crystal; space group; system; theory; remark; result
MnCu5Sb; P4/mmm; -; PBEsol; -; "mean density of states in a window of roughly ±0.2 eV centred on E_F 0.466 states/eV per atom; electron spin polarization in an energy window around E_F -23.07 %; highest spin moment of any atom 3.540 μB; MCA energy density (+ easy axis, − easy plane) 0.142 MJ/m³; orbital contribution to the magnetic moment of the most magnetic element 0.006 μB"
Y2C electride; R-3m; +1.5% biaxial strain in the (10-10) plane; SCAN; -; "mean density of states in a window of roughly ±0.2 eV centred on E_F 0.782 states/eV per atom; ⟨v_F⟩ 2.273 10⁵ m/s"
Mg₃Sn₅; #47; -; LDA; doubtful; mean density of states in a window of roughly ±0.2 eV centred on E_F 0.439 states/eV per atom
Ti₂TaC; #194; at 15 GPa; HSE03; -; mean density of states in a window of roughly ±0.2 eV centred on E_F 0.661 states/eV per atom
CoNi5; C2/m; -; PBEsol; -; "mean density of states in a window of roughly ±0.2 eV centred on E_F 1.310 states/eV per atom; electron spin polarization in an energy window around E_F -75.71 %; highest spin moment of any atom 1.708 μB"
BaAuCu₂; #166; -; PBEsol; -; "mean density of states in a window of roughly ±0.2 eV centred on E_F 0.527 states/eV per atom; ⟨v_F⟩ 4.857 10⁵ m/s; Voigt–Reuss–Hill shear modulus 17.20 GPa; Hill-averaged Young's modulus 47.16 GPa; elastic constant C11 127.5 GPa; elastic constant C12 78.92 GPa"
PdCuAuIn; #47; at 4.5 GPa; r²SCAN; -; "mean density of states in a window of roughly ±0.2 eV centred on E_F 0.353 states/eV per atom; ⟨v_F⟩ 7.973 10⁵ m/s"
InB₃N₃P; #38; at 4 GPa; vdW-DF3-opt2; -; mean density of states in a window of roughly ±0.2 eV centred on E_F 0.334 states/eV per atom
MnCo₂Tl₃; #123; -; PBEsol; -; "mean density of states in a window of roughly ±0.2 eV centred on E_F 0.928 states/eV per atom; electron spin polarization in an energy window around E_F -35.11 %; Voigt–Reuss–Hill shear modulus 30.94 GPa; Hill-averaged Young's modulus 83.57 GPa; elastic constant C11 128.0 GPa; elastic constant C12 72.80 GPa"
WMoRuNi; Pmm2; +0.8% uniaxial strain along [010]; rSCAN; -; "mean density of states in a window of roughly ±0.2 eV centred on E_F 0.935 states/eV per atom; ⟨v_F⟩ 3.585 10⁵ m/s"
Rh₃PtCu₄; #10; -; PBEsol+SOC; -; mean density of states in a window of roughly ±0.2 eV centred on E_F 0.923 states/eV per atom
FeRhNi6; Fmmm; -; r²SCAN; -; "mean density of states in a window of roughly ±0.2 eV centred on E_F 0.969 states/eV per atom; electron spin polarization in an energy window around E_F -70.51 %; highest spin moment of any atom 3.132 μB"
MgTaAg6; P4/mmm; -; PBEsol+SOC; -; mean density of states in a window of roughly ±0.2 eV centred on E_F 0.665 states/eV per atom
alpha-Sn; #227; +4.5% shear strain between [001] and [110]; WC; -; mean density of states in a window of roughly ±0.2 eV centred on E_F 0.091 states/eV per atom
C15 ScIr₂; -; -; PBEsol+D3(BJ); -; "mean density of states in a window of roughly ±0.2 eV centred on E_F 0.702 states/eV per atom; Voigt–Reuss–Hill shear modulus 121.6 GPa; Hill-averaged Young's modulus 314.8 GPa; elastic constant C11 373.2 GPa; elastic constant C12 196.3 GPa; elastic constant C44 150.5 GPa"
Zr2IrNi3Si4; P-4m2; +1% biaxial strain in the (001) plane, other dimensions held; HSE06; -; mean density of states in a window of roughly ±0.2 eV centred on E_F 0.203 states/eV per atom